oxygen vacancy near the interface between Al2O3 and As-terminated GaAs(001), 5.9 Å into amorphous Al2O3 from interface 1, the upper As-terminated GaAs(001) face against Al2O3, site bonded to 3 Al
functional: r2SCAN meta-GGA
remark: one site in one model; one charge is only metastable; includes a wider rearrangement of the stack; not converged with the cell's size; a lower structure may be missing; the same calculation in HSE06 missed its lab check
transition level above valence band of GaAs (+2/0): -0.83 eV